Relaxed structures from a DFT study of interstitial C near the interface of nitrided SiO2 on the polar faces of 4H-SiC

They can include metastable forms and reference structures, such as a clean host or a free molecule. Learned potentials proposed many of the starting structures, and made any amorphous part.

A periodic cell (C167H6N26O124Si244, charge -1, net moment 1 μB), relaxed in HSE06:
567
Lattice="10.6704 11.089 0 -11.524 11.089 0 -0.4669 -0.38 26.8402" pbc="T T T"
C -3.531 11.78 0.536
C 7.565 11.791 0.561
C 3.299 7.285 0.708
C 0.217 7.933 0.692
C -9.491 13.148 0.731
C 1.609 13.145 0.729
C 2.865 18.38 0.711
C -0.215 19.035 0.697
C -0.966 2.939 0.82
C -4.758 6.518 0.771
C -1.389 14.021 0.803
C -5.18 17.603 0.771
C 1.221 5.053 0.884
N -2.715 8.782 0.912
N 8.38 8.794 0.905
N -5.688 9.564 0.898
N 5.416 9.561 0.891
N -0.521 10.943 0.869
N 10.548 10.972 0.92
N -6.52 12.463 0.936
N 4.585 12.464 0.949
C 0.787 16.143 0.891
N -1.845 5.822 1.031
N -8.644 10.249 0.966
N 2.469 10.238 0.956
N -4.424 14.694 0.981
N 6.67 14.698 0.994
N -7.323 15.37 0.999
N 3.769 15.371 0.999
N -2.267 16.928 1.004
Si 5.036 7.849 1.312
Si -6.068 7.856 1.313
Si 2.004 8.542 1.348
Si -1.034 9.279 1.305
Si -3.987 10.008 1.278
Si 7.111 10.007 1.277
Si -1.775 12.194 1.291
Si 9.307 12.223 1.33
Si -1.474 20.378 1.316
Si 0.769 3.328 1.445
Si 2.954 5.51 1.447
Si -3.046 7.077 1.426
Si -6.953 10.762 1.391
Si 4.149 10.751 1.386
Si -9.942 11.413 1.382
Si 1.161 11.398 1.37
Si -4.835 12.983 1.365
Si 6.257 12.993 1.372
Si -7.757 13.674 1.39
Si 3.334 13.675 1.387
Si -2.742 15.236 1.434
Si 2.518 16.603 1.448
Si -3.47 18.17 1.421
Si 1.568 19.64 1.353
Si -2.321 4.137 1.455
Si -0.154 6.243 1.486
Si 0.334 14.413 1.451
Si -5.672 15.858 1.465
Si 5.416 15.867 1.458
Si -0.586 17.34 1.491
C -1.828 12.181 3.148
C -6.104 7.773 3.221
C 4.999 7.772 3.219
C 2.002 8.489 3.241
C -0.957 9.224 3.216
C -3.964 10.023 3.207
C 7.134 10.037 3.199
C 9.257 12.225 3.23
C -4.794 12.933 3.237
C 1.569 19.588 3.246
C -1.395 20.331 3.225
C 0.745 3.33 3.307
C -2.267 4.088 3.317
C 2.886 5.56 3.312
C -0.115 6.279 3.333
C -3.117 7.055 3.297
C -6.95 10.737 3.274
C 4.152 10.729 3.266
C -9.944 11.469 3.268
C 1.162 11.458 3.254
C 6.285 12.949 3.259
C -7.806 13.68 3.277
C 3.287 13.678 3.278
C 0.313 14.412 3.317
C -2.683 15.223 3.275
C -5.664 15.913 3.328
C 5.428 15.92 3.32
C 2.454 16.651 3.312
C -0.545 17.379 3.338
C -3.545 18.159 3.288
Si -2.244 10.486 3.837
Si 0.3 1.604 3.898
Si 2.454 3.825 3.927
Si -0.551 4.557 3.935
Si -3.542 5.331 3.936
Si 4.587 6.059 3.923
Si 1.595 6.782 3.92
Si -1.401 7.533 3.913
Si -4.396 8.302 3.876
Si 6.704 8.308 3.873
Si -7.385 9.012 3.879
Si 3.716 9.003 3.877
Si 0.733 9.733 3.879
Si 8.842 10.489 3.858
Si -5.233 11.245 3.891
Si 5.856 11.233 3.892
Si -8.234 11.964 3.907
Si 2.866 11.95 3.902
Si -0.143 12.675 3.902
Si 7.98 13.444 3.904
Si -3.066 13.496 3.871
Si -6.074 14.169 3.934
Si 4.998 14.181 3.912
Si 2.019 14.913 3.928
Si -0.99 15.639 3.94
Si -3.967 16.424 3.943
Si 4.153 17.154 3.92
Si 1.161 17.877 3.921
Si -1.836 18.63 3.917
Si 0.297 20.829 3.886
C -2.39 13.323 5.554
C -3.693 13.87 5.695
C 0.293 1.606 5.79
C 2.389 3.848 5.809
C -0.568 4.564 5.812
C -3.549 5.33 5.814
C 4.561 6.081 5.806
C 1.583 6.786 5.809
C -1.403 7.509 5.799
C -4.402 8.294 5.781
C 6.681 8.333 5.779
C -7.389 9.008 5.785
C 3.716 9.007 5.784
C 0.75 9.714 5.78
C -2.225 10.414 5.755
C 8.841 10.488 5.764
C -5.253 11.247 5.799
C 5.867 11.242 5.791
C 2.928 11.949 5.795
C -8.251 11.964 5.802
C 0.043 12.628 5.792
C 7.982 13.446 5.795
C -6.25 14.227 5.813
C 5.005 14.192 5.799
C 2.017 14.926 5.807
C -0.993 15.684 5.815
C -4.014 16.553 5.814
C 4.15 17.159 5.804
C 1.162 17.887 5.809
C -1.839 18.648 5.803
C 0.3 20.827 5.783
Si 0.705 3.337 6.416
Si -2.277 4.089 6.412
Si 2.865 5.563 6.42
Si -0.128 6.29 6.414
Si -3.12 7.055 6.42
Si -6.102 7.791 6.421
Si 4.994 7.793 6.421
Si 2.019 8.5 6.426
Si -0.956 9.214 6.412
Si -3.956 10.018 6.407
Si 7.134 10.023 6.412
Si -6.962 10.732 6.418
Si 4.175 10.724 6.418
Si 1.252 11.418 6.408
Si -9.95 11.457 6.405
Si -1.604 12.042 6.434
Si 9.259 12.203 6.4
Si 6.278 12.959 6.421
Si -7.882 13.706 6.427
Si 3.302 13.689 6.412
Si 0.293 14.404 6.398
Si -2.767 15.293 6.394
Si -5.692 15.931 6.42
Si 5.419 15.92 6.426
Si 2.445 16.653 6.416
Si -0.558 17.407 6.412
Si -3.561 18.213 6.427
Si 1.581 19.604 6.426
Si -1.404 20.356 6.416
Si -5.02 13 6.48
C -1.412 1.106 8.28
C 0.723 3.335 8.3
C -2.278 4.091 8.285
C -5.254 4.825 8.315
C 2.873 5.559 8.301
C -0.134 6.302 8.292
C -3.118 7.046 8.315
C -6.108 7.78 8.314
C 4.994 7.779 8.316
C -9.096 8.511 8.326
C 2.012 8.503 8.328
C -0.968 9.246 8.311
C -3.97 9.993 8.301
C 7.129 10.002 8.309
C -6.968 10.726 8.319
C 4.151 10.723 8.318
C 1.181 11.435 8.291
C -9.948 11.453 8.287
C -1.812 12.162 8.292
C -4.855 12.943 8.349
C 6.277 12.956 8.312
C -7.817 13.69 8.309
C 3.306 13.691 8.292
C 0.307 14.419 8.285
C -2.709 15.178 8.268
C -5.685 15.914 8.314
C 2.447 16.651 8.296
C -0.564 17.402 8.29
C -3.545 18.151 8.323
C -1.406 20.354 8.312
Si -1.437 13.921 8.834
Si -1.014 2.839 8.869
Si -3.972 3.596 8.937
Si 1.161 5.092 8.892
Si -1.832 5.805 8.932
Si -4.828 6.549 8.943
Si -2.682 8.773 8.936
Si 8.413 8.779 8.947
Si -5.68 9.498 8.943
Si 5.426 9.494 8.95
Si -11.645 10.985 8.938
Si -3.54 11.715 8.919
Si 7.557 11.722 8.937
Si 4.57 12.454 8.938
Si -9.505 13.165 8.899
Si 1.608 13.16 8.88
Si -4.403 14.682 8.927
Si -7.386 15.413 8.95
Si 3.712 15.416 8.945
Si 0.73 16.181 8.88
Si -2.261 16.894 8.925
Si -5.252 17.636 8.943
Si -7.813 7.279 8.954
Si 3.291 7.274 8.958
Si 0.298 8.012 8.954
Si -8.674 10.233 8.957
Si 2.444 10.224 8.963
Si -0.523 10.964 8.951
Si -6.554 12.45 8.964
Si -0.139 19.111 8.952
C -1.019 2.836 10.718
C 1.617 13.153 10.743
C -1.446 13.921 10.694
C 0.735 16.195 10.743
C -3.964 3.599 10.832
C 1.163 5.106 10.754
C -1.828 5.801 10.835
C -4.825 6.546 10.839
C -2.683 8.78 10.831
C -5.687 9.485 10.846
C -11.638 10.993 10.844
C -0.528 10.984 10.849
C -3.538 11.723 10.822
C 7.558 11.725 10.835
C 4.563 12.454 10.835
C -9.489 13.153 10.758
C -4.392 14.687 10.827
C -2.257 16.889 10.829
C -5.251 17.633 10.841
C -3.111 19.872 10.839
C -7.821 7.27 10.862
C 3.28 7.266 10.866
C 0.281 8.013 10.863
C 5.415 9.482 10.851
C -8.681 10.227 10.87
C 2.429 10.222 10.873
C -6.548 12.452 10.852
C -7.382 15.415 10.861
C 3.717 15.417 10.855
C -0.152 19.106 10.861
Si 0.725 3.334 11.145
Si 0.298 14.42 11.127
Si -1.393 1.145 11.437
Si -2.237 4.065 11.436
Si -3.109 7.05 11.431
Si -3.98 10.002 11.445
Si -1.816 12.232 11.421
Si -4.83 12.962 11.431
Si 6.269 12.964 11.438
Si -2.663 15.149 11.423
Si -3.536 18.137 11.431
Si -5.237 4.824 11.475
Si 2.842 5.538 11.491
Si -0.123 6.274 11.488
Si 4.986 7.749 11.493
Si -6.115 7.752 11.489
Si -9.118 8.493 11.485
Si 1.986 8.491 11.487
Si -0.979 9.277 11.475
Si 7.118 10.001 11.455
Si -6.965 10.723 11.465
Si 4.142 10.724 11.462
Si -9.941 11.482 11.506
Si 1.167 11.481 11.502
Si -7.83 13.689 11.468
Si 3.273 13.688 11.456
Si -5.662 15.91 11.475
Si 2.412 16.628 11.483
Si -0.552 17.363 11.48
Si -1.409 20.37 11.476
C 0.728 3.33 12.869
C 0.301 14.415 12.853
C -1.374 1.172 13.335
C -3.102 7.061 13.296
C -3.992 10.011 13.333
C 7.106 10.011 13.341
C -1.8 12.26 13.323
C -4.845 12.973 13.303
C 6.252 12.975 13.308
C -2.624 15.137 13.344
C -3.527 18.148 13.296
C -2.199 4.051 13.354
C -5.196 4.833 13.391
C 2.82 5.501 13.43
C -0.133 6.251 13.443
C -6.133 7.721 13.411
C 4.966 7.72 13.415
C -9.135 8.482 13.371
C 1.965 8.483 13.373
C -0.988 9.312 13.384
C -6.966 10.709 13.355
C 4.135 10.712 13.353
C -7.843 13.703 13.376
C 3.257 13.702 13.366
C -5.621 15.92 13.392
C 2.392 16.59 13.423
C -0.56 17.339 13.436
C -1.416 20.402 13.386
C -9.938 11.506 13.495
C 1.164 11.506 13.49
Si 0.353 1.841 13.891
Si -2.695 2.36 13.92
Si 2.204 3.737 13.884
Si -0.379 4.383 13.895
Si -3.436 5.334 13.918
Si -7.419 8.98 13.926
Si 3.681 8.982 13.927
Si -2.298 10.556 13.934
Si 8.799 10.556 13.943
Si -5.273 11.251 13.937
Si 5.825 11.252 13.942
Si -0.074 12.929 13.879
Si -3.121 13.446 13.912
Si 1.777 14.824 13.871
Si -0.805 15.469 13.881
Si -3.86 16.419 13.914
Si -6.551 5.961 14.049
Si -1.423 7.584 13.952
Si -4.402 8.266 13.96
Si 6.697 8.263 13.964
Si -8.194 11.978 14.005
Si 2.905 11.979 14.001
Si -6.106 14.217 13.985
Si 4.989 14.218 13.983
Si -1.849 18.671 13.95
Si 4.549 5.96 14.052
Si 1.562 6.732 14.081
Si -10.383 9.742 14.065
Si 0.715 9.744 14.062
Si 1.133 17.818 14.077
C 0.727 3.301 15.181
C 0.301 14.388 15.167
H -4.387 8.264 15.441
H 6.714 8.258 15.445
O -3.139 5.459 15.531
O -7.616 8.934 15.549
O 3.482 8.94 15.549
O -3.561 16.541 15.527
O -2.713 2.194 15.56
O -2.551 10.742 15.569
O 8.545 10.743 15.577
O -7.886 12.06 15.628
O 3.211 12.064 15.624
O -3.137 13.281 15.552
O 4.548 5.674 15.694
N -1.593 7.78 15.665
N -5.227 11.504 15.681
N 5.87 11.506 15.685
N -6.15 14.195 15.748
N 4.943 14.197 15.746
O 4.118 16.764 15.691
N -2.016 18.865 15.665
N 0.733 9.429 15.809
N 0.307 20.515 15.811
N 1.627 6.798 15.861
N 1.199 17.882 15.859
Si -3.605 11.848 16.177
Si 7.49 11.849 16.184
H 0.71 3.272 16.269
Si -8.972 8.434 16.281
Si 2.125 8.44 16.281
Si -6.468 12.558 16.284
Si 4.627 12.561 16.284
H 0.285 14.361 16.255
Si -2.108 6.325 16.424
Si -2.533 17.409 16.423
O -0.74 5.45 16.698
Si -0.619 8.779 16.69
Si -6.511 15.584 16.729
Si 4.584 15.587 16.727
O -1.165 16.533 16.7
Si -1.045 19.863 16.692
Si 0.606 6.264 17.176
Si 0.181 17.347 17.176
O -4.973 5.177 17.703
O -2.874 6.772 17.745
O 0.025 7.689 17.719
O -5.401 16.265 17.708
O -3.301 17.857 17.742
O -0.4 18.773 17.719
O -8.52 8.432 17.81
O 2.576 8.44 17.811
O -1.315 9.702 17.821
O -3.612 11.959 17.756
O 7.485 11.962 17.763
O -7.599 15.02 17.835
O 3.501 15.023 17.839
O -1.74 20.785 17.823
O -6.621 12.608 17.901
O 4.476 12.611 17.901
Si -4.217 6.346 18.518
Si -4.644 17.436 18.518
O 1.152 5.663 18.604
O 0.727 16.749 18.606
O -5.135 7.669 18.694
O 5.965 7.673 18.693
Si -7.528 13.674 18.747
O 0.276 0.662 18.827
O -0.144 11.753 18.823
Si 3.572 13.677 18.75
O -9.011 13.074 18.95
O 2.089 13.079 18.955
Si -1.08 10.482 19.211
Si -1.51 21.565 19.214
Si -8.636 8.857 19.346
Si 2.462 8.86 19.348
O -5.065 10.332 19.302
O 6.026 10.337 19.305
Si -3.903 11.468 19.256
Si 7.193 11.467 19.261
O -9.033 10.422 19.372
O 2.071 10.426 19.378
Si -9.805 11.832 19.564
Si 1.295 11.836 19.565
Si -5.564 8.837 19.731
Si 5.534 8.839 19.732
O -2.522 10.841 19.765
O 8.57 10.83 19.768
O -3.652 5.804 19.924
O -4.079 16.899 19.926
Si 0.68 6.38 20.023
O -7.154 8.778 19.969
O 3.944 8.774 19.971
Si 0.254 17.467 20.025
O -0.955 6.207 20.121
O 1.427 7.841 20.08
O -4.117 12.81 20.121
O 6.987 12.808 20.131
O -1.382 17.295 20.121
O 1 18.929 20.08
O -6.913 13.875 20.218
O 4.19 13.873 20.221
O -0.375 9.833 20.557
O -0.805 20.92 20.562
Si -2.291 5.505 20.747
Si -2.718 16.594 20.747
O -2.173 3.877 20.846
O -2.604 14.966 20.839
O -4.888 8.46 21.139
O 6.212 8.466 21.139
O -10.105 11.968 21.162
O 0.99 11.971 21.162
Si -3.183 2.699 21.329
Si -3.613 13.786 21.322
O 1.191 5.671 21.392
O 0.762 16.763 21.397
Si -6.4 13.694 21.736
Si 4.701 13.699 21.741
Si -10.888 10.696 21.829
Si 0.21 10.696 21.826
O -4.982 14.467 21.876
O 6.119 14.472 21.88
O -3.476 10.406 22.145
O -2.531 6.103 22.218
O 7.625 10.408 22.158
O -6.084 12.158 22.157
O 5.022 12.165 22.171
O -2.954 17.188 22.22
O -2.462 1.831 22.493
Si -4.48 9.203 22.497
Si 6.62 9.203 22.5
O -2.889 12.916 22.48
O -0.569 0.073 22.771
O -9.837 9.932 22.797
O 1.263 9.934 22.794
O -0.998 11.157 22.766
O -7.531 14.201 22.753
O 3.568 14.209 22.754
Si 1.293 5.776 22.998
Si -2.557 11.416 22.994
Si 8.544 11.419 23.005
Si 0.866 16.87 23.003
O -5.758 9.817 23.259
O 5.343 9.818 23.263
O -3.75 8.144 23.424
O 7.348 8.14 23.424
O 1.845 4.363 23.517
Si -3.36 6.594 23.493
O 2.334 6.915 23.46
Si -6.231 11.328 23.54
Si 4.87 11.328 23.547
O 1.418 15.458 23.523
Si -3.785 17.679 23.494
O 1.913 18.008 23.461
O -4.691 5.698 23.691
O -0.094 6.099 23.746
O -5.115 16.781 23.69
O -0.516 17.202 23.755
O -7.791 11.303 23.87
O 3.31 11.302 23.871
Si 3.19 3.659 24.033
Si 2.764 14.752 24.035
Si -9.059 10.366 24.159
Si 2.041 10.364 24.157
O -2.913 11.095 24.553
O 8.191 11.102 24.567
O -6.512 7.318 24.673
O 4.586 7.312 24.663
O 4.198 4.681 24.771
Si -5.804 5.868 24.84
Si 5.294 5.862 24.837
O -2.446 6.537 24.802
Si -8.105 7.526 24.799
Si 2.994 7.523 24.794
O -5.377 11.966 24.774
O 5.721 11.957 24.791
O 3.773 15.774 24.775
O -2.874 17.627 24.804
O -8.536 9.058 24.922
O 2.564 9.055 24.915
Si -0.965 6.042 25.11
O -10.006 11.232 25.127
O 1.097 11.233 25.126
O -8.879 13.631 25.067
O 2.226 13.631 25.067
Si -1.392 17.135 25.117
O -0.046 2.167 25.232
O -0.463 13.258 25.218
O -3.233 13.442 25.348
O -2.814 2.358 25.364
O -1.121 4.466 25.484
Si -3.917 11.949 25.517
Si 7.182 11.951 25.529
O -1.541 15.555 25.473
Si 1.432 1.659 25.698
Si 1.009 12.749 25.695
Si -1.357 2.908 25.847
Si -1.778 13.995 25.835
O 2.561 6.717 26.14
O -0.282 7.127 26.137
O 2.128 17.81 26.143
O -0.716 18.23 26.143
O -4.996 5.883 26.227
O -5.426 16.969 26.226
H 0.794 4.678 26.635
H 0.357 15.765 26.642
